Computed values

[PET-OMat-S (machine-learned potential)] orthorhombic TiMo2Sb (Ama2): VRH shear modulus G = 93.82 GPa, VRH-averaged elastic modulus E = 240.1 GPa, VRH Poisson's ratio = 0.280, longitudinal sound velocity v_l (polycrystalline) = 5.856 km/s, polycrystalline transverse sound velocity = 3.238 km/s, Debye temperature Θ_D from the average sound velocity = 419.6 K
[DFT (r2SCAN)] tetragonal BaEu4Na (P4/mmm): compression modulus = 12 GPa
[MS-PBEl] hexagonal Sc3AlO (P6_3/mmc): atomic volume = 17.6 Å³ per atom
[SOGGA11] rhombohedral ordered GaAs0.5Sb0.5 (R-3m), cell parameters taken from Al2AsSb: computed E_g = 0.00 eV [experiment: unstrained GaAs0.5Sb0.5 (alloy, F-43m): band gap 0.81 eV]
[hybrid DFT (HSE06)] La2Ni3Ge (P-6m2) (remark: doubtful: it includes the strain energy of another functional's geometry): ΔE_f = -0.50 eV atom⁻¹
[DFT (r2SCAN)] tetragonal Rb3NbO4 (I4/mmm): lowest optical-branch frequency at the BZ center (negative for an imaginary mode) = -577.6 cm^-1
[hybrid DFT (HSE06)] rhombohedral YNb3Al8 (R3m): ΔE_f = -0.37 eV atom⁻¹
[DFT (r2SCAN)] hexagonal Zr3Sn (P6_3/mmc) (remark: without LO-TO splitting): highest Γ-point phonon frequency = 203 cm^-1
[DFT (PBEsol)] monoclinic ordered MgSnP1.5As0.5 (C2), +2.25% (001) biaxial strain, out-of-plane dimension fixed: lowest optical-branch frequency at the BZ center (negative for an imaginary mode) = 78.52 cm^-1
[DFT (PBEsol)] orthorhombic FrCsRb2Pt2H4 (Amm2): longitudinal sound velocity v_l (polycrystalline) = 1.994 km/s, polycrystalline transverse sound velocity = 1.021 km/s, Debye temperature Θ_D from the average sound velocity = 118.0 K
[vdW-DF-C09] tetragonal Pt3Ni2Ag (P4/mmm) (remark: doubtful: it includes the strain energy of another functional's geometry): ΔE_f = -0.04 eV atom⁻¹
[DFT (r2SCAN)] monoclinic ordered Sn0.125Si0.875 (Cm), +0.8% (001) biaxial strain: lowest optical-branch frequency at the BZ center (negative for an imaginary mode) = 79.09 cm^-1
[SOGGA11] tetragonal YSc2Ga2N5 (I4/mmm): ΔE_f = -0.90 eV atom⁻¹
[DFT (PBEsol)] cubic ZnS, [110]–[001] shear strain: +6.75%: total energy per atom referenced to zero strain = 13.27 meV atom⁻¹, shear component of the stress tensor = 3.251 GPa
[PET-MAD-S 1.6 (machine-learned potential)] tetragonal ordered Cs0.5Rb0.5SrP (P4mm) (remark: without LO-TO splitting): highest Γ-point phonon frequency = 202 cm^-1
[DFT (PBEsol)] hexagonal Nb2CSb (P6_3/mmc), cell parameters taken from Hf2CSb: room-temperature resistivity = 53.2 μΩ cm
[OFR2] Sc2Si (P-62m): density of states N(E) averaged over approximately E_F ± 0.2 eV = 1.203 states/eV per atom
[DFT (PBEsol)] cubic ScRhNiGa (F-43m): atomic volume = 14.0 Å³ per atom
[HISS] hexagonal TiRu3 (P6_3/mmc): lowest optical-branch frequency at the BZ center (negative for an imaginary mode) = 46.98 cm^-1
[hybrid DFT (HSE06)] rhombohedral Zn3Al (R-3m): atomic volume = 15.5 Å³ per atom
[DFT (r2SCAN)] monoclinic KCuC2 (C2/m): ε_∞ (isotropic average) = 3.794, n_∞ (orientational average) = 1.948
[hybrid DFT (HSE06)] cubic FrAlO2 (Fd-3m): average electron effective mass = 0.27 mₑ
[DFT (r2SCAN)] rhombohedral CuCrSe2 (R3m): magnetic moment = 0.75 Bohr magnetons per atom
[hybrid DFT (HSE06)] rhombohedral Sc4PdNi2Cu (R-3m): compression modulus = 108 GPa